DFT results

spinel MnS4Yb2 by DFT-r2SCAN (remark: 4f moments left out) → density of states within about 0.4 eV of the Fermi level 0.003 states/eV per atom, largest spin moment on one atom 4.271 μB
NiCu4Al2 [R3m], Pd substituting for Cu (site 1 of 4), 25% Pd by SG4 → density of states within about 0.4 eV of the Fermi level 0.464 states/eV per atom